Task: estimate the RPBE result for defect-free fcc Cu (pulled normal to (-1-15) at 0 K with the lateral lattice held and no shear, in its smallest cell, which allows no slip, tension positive).
Answer: normal stress at 0% elongation -0.1 GPa, normal stress at 3% elongation 4.2 GPa, normal stress at 6% elongation 7.8 GPa, normal stress at 9% elongation 10.8 GPa, normal stress at 12% elongation 13.2 GPa and normal stress at 15% elongation 15.1 GPa

Task: estimate the r²SCAN result for the Σ7 (321)[-111] symmetric tilt grain boundary in bcc W (pulled along its normal at 0 K with the lateral lattice held, 60-site bicrystal 5.5 Å across at its narrowest with boundaries 13 Å apart, 520 eV cutoff, strain counted from the clean bicrystal's length, tension positive) (remark: not fully relaxed).
Answer: normal stress at 15% elongation 18.8 GPa and normal stress at 18% elongation 19.2 GPa

Task: estimate the PBEsol result for the Ir Σ3 (112)[1-10] symmetric tilt grain boundary (fcc) (pulled along its normal at 0 K with the lateral lattice held, 32-site bicrystal 2.7 Å across at its narrowest with boundaries 13 Å apart, 450 eV cutoff, strain counted from the clean bicrystal's length, tension positive).
Answer: normal stress at 0% elongation 0.6 GPa, normal stress at 3% elongation 16.7 GPa, normal stress at 6% elongation 27.5 GPa, normal stress at 9% elongation 33.7 GPa, normal stress at 12% elongation 38.7 GPa and normal stress at 12.75% elongation 39.2 GPa